First-principles data

Calculations on a tantalum atom occupying a hafnium lattice site complexed with a strontium atom occupying a hafnium lattice site in hafnia (HfO₂) [#29] (charge -2, spin 1/2, about C1 symmetry, nucleus: Hf with 7 O at 2.04 to 2.26 Å, 3.46 Å from the atom with the most spin) with PBEsol on HSE06 geometries (remark: the electron may be partly the host's own) yield a net spin on the atom (in its Voronoi cell) of 0.009 electrons.